DFT results

Compound  Symmetry  Case  Theory  Remark  Result
tetragonal NpOS(1 0 0) surface  P4/nmm, no. 129  film 7.5 angstroms in thickness  PBEsol  doubtful  density of states N(E) averaged over approximately E$_F$ ± 0.2 eV 1.877 states/eV per atom; electron spin polarization in an energy window around E$_F$ 100 %
Y3RhPd2In2Sn  Amm2  (010) surface, 6.6 Å film  HSE06  -  density of states N(E) averaged over approximately E$_F$ ± 0.2 eV 0.441 states/eV per atom
Ga$_2$IrSc  -  slab model of the (110) surface, ~8 Å thick, indexed on the ordered crystal's axes, outermost Sc replaced by Y  PBEsol  -  density of states N(E) averaged over approximately E$_F$ ± 0.2 eV 0.567 states/eV per atom
tetragonal Zn$_5$Zr$_4$Ca  P4/mmm, no. 123  -  HSEsol  -  density of states N(E) averaged over approximately E$_F$ ± 0.2 eV 0.252 states/eV per atom
orthorhombic Sc$_3$CAs(1 0 0) surface  Cmcm, no. 63  film 7.1 angstroms in thickness  r²SCAN+SOC  -  density of states N(E) averaged over approximately E$_F$ ± 0.2 eV 0.734 states/eV per atom
orthorhombic PtRhW(1 0 0) surface  Imm2, no. 44  film 6.8 angstroms in thickness  LDA  -  density of states N(E) averaged over approximately E$_F$ ± 0.2 eV 1.017 states/eV per atom
HfCu2Al  P63/mmc  (10-10) surface, 10.8 Å film  HSE06  -  density of states N(E) averaged over approximately E$_F$ ± 0.2 eV 0.361 states/eV per atom
tetragonal TaTi$_4$N$_4$(1 0 0) surface  I4/m, no. 87  film 6.6 angstroms in thickness  HISS  -  density of states N(E) averaged over approximately E$_F$ ± 0.2 eV 0.330 states/eV per atom
Cu3Au-type SnPt$_3$(1 1 1) surface  -  film 6.9 angstroms in thickness  HSE06  -  density of states N(E) averaged over approximately E$_F$ ± 0.2 eV 0.634 states/eV per atom
orthorhombic AgPt(0 1 0) surface  Pmmn, no. 59  film 11.8 angstroms in thickness  HSEsol+SOC  doubtful: the cells may differ in a second way, such as a distortion that only some of them made, so their differences needn't come from the stated change  density of states N(E) averaged over approximately E$_F$ ± 0.2 eV 0.387 states/eV per atom
LaPdCd  P-62m  (10-10) surface, 13.2 Å film  r²SCAN+D3(BJ)-ATM+SOC  -  density of states N(E) averaged over approximately E$_F$ ± 0.2 eV 0.778 states/eV per atom
monoclinic In$_2$Sc$_3$Te$_6$(0 1 0) surface  C2/m, no. 12  film 12.3 angstroms in thickness  r²SCAN+rVV10+SOC  -  density of states N(E) averaged over approximately E$_F$ ± 0.2 eV 0.397 states/eV per atom